Simulation summary

Task: estimate the r²SCAN result for AgAl3As2Te2 (space group P-4m2) (remark: doubtful: two programs disagree under PBEsol).
Answer: κ_lat ⊥ c at 300 K 4.183 W/(m·K)